Calculated properties

Compound, Space group, System, Method, Remark, Result
ordered ZnS0.25Se0.25Te0.5, I-4, -, DFT-PBEsol, -, hole mass (harmonic mean over directions) 0.253 m_e
ordered Sn0.5Si0.5O2, I-4m2, -, LAK, -, hole mass (harmonic mean over directions) 2.682 m_e
Sr2H2O2ClBr, P3m1, -, DFT (LDA), -, hole mass (harmonic mean over directions) 1.224 m_e
Cs2AuCuTeSe, C2/m, 2 + 2 superlattice, SOGGA, -, hole mass (harmonic mean over directions) 0.485 m_e
BiInO3, P6_3/mmc, -, TASK, -, hole mass (harmonic mean over directions) 1.336 m_e
PtGeSe, P2_13, -, GLLB-SC, -, hole mass (harmonic mean over directions) 0.261 m_e
ordered ZnSe0.5S0.5, P-4m2, 4 + 4 superlattice, DFT-PBEsol, -, hole mass (harmonic mean over directions) 0.346 m_e
ordered Mg0.25Cd0.25Zn0.5Se, Pmm2, -, GLLB-SC, -, hole mass (harmonic mean over directions) 0.412 m_e
Ge4N4SO, Cm, -, DFT-PBEsol, -, hole mass (harmonic mean over directions) 2.126 m_e
ZnSiO3, R3c, -, DFT-r2SCAN, -, hole mass (harmonic mean over directions) 1.988 m_e; median energy of the optical transitions 12.71 eV
AlGaTeSSe, Cc, 1 + 1 superlattice, DFT-r2SCAN, -, hole mass (harmonic mean over directions) 0.591 m_e
wolframite-type GaNbO4, -, -, DFT-r2SCAN, doubtful, hole mass (harmonic mean over directions) 2.134 m_e
LiNbFeSn, F-43m, -, DFT-r2SCAN, -, hole mass (harmonic mean over directions) 0.862 m_e
KAlO2, P6_3/mmc, -, DFT-r2SCAN, -, hole mass (harmonic mean over directions) 2.164 m_e
ordered Si0.5Ge0.5SSe, C2/m, 1 + 1 superlattice, SCAN+rVV10, -, hole mass (harmonic mean over directions) 1.435 m_e
FrKAgAuTe2, P3m1, 1 + 1 superlattice, HSEsol, doubtful: the gap is so narrow that the bands may be inverted, hole mass (harmonic mean over directions) 0.048 m_e